a (100)-oriented tetragonal Li₄OBr₂ surface (I4/mmm, no. 139) (9.7 Å slab) was studied in rMS-RPBEl (remark: doubtful: it includes the strain energy of another functional's geometry), where its surface formation energy equals 0.26 J/m².
Within SOGGA, a (100)-oriented tetragonal InPd₂U₂ surface (P4/mbm, no. 127) (7.5 Å slab) (remark: doubtful: it includes the strain energy of another functional's geometry) is found to have a surface formation energy of 1.62 J/m².
The (110) surface of TaMo2 (P4/mmm) (9.0 Å film) was studied in SevenNet-0 (machine-learned potential), where its surface formation energy equals 2.27 J/m².
a (100)-oriented monoclinic Mo₈W₂Ta surface (C2/m, no. 12) (11.2 Å slab) was studied in r2SCAN+SOC (remark: doubtful: it includes the strain energy of another functional's geometry), where its surface formation energy equals 3.73 J/m².
Within PET-OMAD-S (machine-learned potential), a (101̄0)-oriented hexagonal Ti₅Zr surface (P6̄2m, no. 189) (17.7 Å slab) is found to have a surface formation energy of 2.07 J/m².
Within MACE-MPA-0 (machine-learned potential), the (100) surface of YScAg4 (Cmmm) (5.1 Å film) is found to have a surface formation energy of 0.89 J/m².
a (0001)-oriented hexagonal Sn₃Ni surface (P6₃/m, no. 176) (7.9 Å slab) was studied in DFT (LDA), where its surface formation energy equals 0.71 J/m².
Within DFT-PBEsol, a (101̄1)-oriented trigonal Cd₂EuSb₂ surface (P3̄m1, no. 164) (10.7 Å slab) is found to have a surface formation energy of 0.39 J/m².
The (001) surface of BaH4O2Br2 (C2/c) (3.8 Å film) was studied in DFT-r2SCAN, where its surface formation energy equals 0.23 J/m².
The (001) surface of LiRuO3 (Pnma) (7.5 Å film) was studied in DFT-HSE06 (remark: doubtful: it includes the strain energy of another functional's geometry), where its surface formation energy equals 0.43 J/m².
The (100) surface of La2Se3 (P21/m) (8.2 Å film) was studied in PET-MAD-S 1.6 (machine-learned potential), where its surface formation energy equals 0.48 J/m².
Within EAM (force field), the (10-10) surface of Cu11Al (P-62m) (7.6 Å film) is found to have a surface formation energy of 1.46 J/m².
a (110)-oriented tetragonal Zn₄Pd₅Zr surface (P4/mmm, no. 123) (8.5 Å slab) was studied in HSEsol (remark: doubtful: it includes the strain energy of another functional's geometry), where its surface formation energy equals 1.57 J/m².
The (001) surface of SrRh2As2 (P21/c) (8.4 Å film) was studied in MACE-MPA-0 (machine-learned potential), where its surface formation energy equals 0.67 J/m².
a (010)-oriented orthorhombic AgYSrSTe₂ surface (Cmcm, no. 63) (14.3 Å slab) was studied in PET-MAD-S 1.6 (machine-learned potential), where its surface formation energy equals 0.61 J/m².
Within PET-MAD-S 1.6 (machine-learned potential), a (110)-oriented orthorhombic Pd₃PtW₂ surface (Pmm2, no. 25) (9.0 Å slab) is found to have a surface formation energy of 2.09 J/m².